Computed values

## YCu2O4 [C2/c, No. 15]
hybrid DFT (HSE06) results
phonon MFP at 50% of cumulative κL at room temperature from the HSE06 Boltzmann transport equation: 72.0 nm
4-phonon scattering normalised by total scattering for heat-transporting modes at room temperature (phonon Boltzmann equation, HSE06 hybrid DFT): 3.0 %
increase in lattice thermal conductivity on isotopic purification at room temperature (HSE06): 0.8 %